{"compound": "Hf₂MoC₃", "space_group": "#164", "system": "ruthenium dissolved at low concentration", "method": "r2SCAN", "enthalpy of solution of Ru substituting for C [eV]": 2.95, "E_sol(Ru_C) at the solubility limit [eV]": 2.99, "volume change per Ru atom substituting for C [Å^3]": 14.9}